Computed values

[DFT (r2SCAN)] intermetallic CaLaPt4Sn2 (space group P-6m2, hexagonal): width of the photon-energy range with hyperbolic dispersion = 0.00 eV, average interband ε₂ between 800 and 2500 nm = 28